Calculated properties

parallel bilayer of MoSi2N4 in AbBcBbA AbBcBbA stacking, P = 4 GPa along the layer normal, ABC notation starting at the bottom, uppercase for anion sites
functional: r2SCAN+rVV10
remark: not checked against measurements
energy (enthalpy) relative to AbBcBbA BcCaCcB stacking: 143.11 meV per unit cell
interlayer spacing between the facing atomic planes: 3.149 Å

a parallel bilayer of WSi2N4 in AbBcBbA AbBcBbA stacking, under a vertical pressure of 4 GPa, sites lettered from the bottom, anions in capitals
functional: r2SCAN+rVV10
remark: not checked against measurements
energy (enthalpy) relative to AbBcBbA BcCaCcB stacking: 145.03 meV per unit cell
interlayer spacing between the facing atomic planes: 3.153 Å